zinc-blende indium(III) arsenide, B interstitial, net charge +1 e by DFT-HSE06 (remark: from a small supercell, whose images affect the defect strongly) => on-site force constant of B (softest direction) 1.9 eV/Å², on-site force constant of B (intermediate direction) 1.9 eV/Å², on-site force constant of B (stiffest direction) 34.2 eV/Å²